Zr$_{3}$Ga$_{5}$ in No. 47, in the unit cell of Ti$_{3}$Ga$_{5}$ / DFT (r2SCAN) (remark: without LO-TO splitting) / top optical phonon 311 cm⁻¹